DFT results

Within WC, La₆InPb₂ (P-62m) (remark: doubtful: it includes the strain energy of another functional's geometry) is found to have an enthalpy of formation of -0.44 eV atom⁻¹. Within GGA-PBEsol, substitutional chlorine on the phosphorus site (ClP) in Ba₄GeP (P4/mmm) (1 out of 4) is found to have a lattice parameter a of 5.471 Å, a lattice parameter c of 7.702 Å, a mean dopant–neighbour distance over the 8 closest atoms of 3.497 Å and an atomic volume change ΔΩ/Ω_0 of 0.599 %. Within PET-OMat-S (machine-learned potential), BaHfAs₂ (P6₃/mmc) is found to have a lowest optical phonon frequency at Γ (imaginary shown as negative) of 45.01 1/cm. CaMg₅Sc₄ (P4/mmm) was studied in OFR2, where its mean density of states in a window of roughly ±0.4 eV centred on E_F equals 1.008 states/eV per atom. ZrTi₂SnS₈ (P3m1) was studied in HSE06+D3(BJ), where its computed largest energy gap near the Fermi level equals 1.153 eV and its computed energy gap between occupied and unoccupied states equals 1.153 eV. A freestanding sheet of ordered SnS₁.₆Se₀.₄ (C2/m) (1L) was studied in HSE12+SOC, where its computed lowest direct bandgap equals 2.060 eV. Sr6IrRhC6P4N2 (Pm) was studied in rev-vdW-DF2 (remark: doubtful: the gap is so narrow that the bands may be inverted), where its hole conductivity effective mass (directional harmonic mean) equals 0.636 m_e. Ba2FeO2F2 (I4/mmm) was studied in PBEsol+DMFT, where its max. long-lived d moment (PM state) equals 3.815 μB and its max. instantaneous d moment equals 3.840 μB.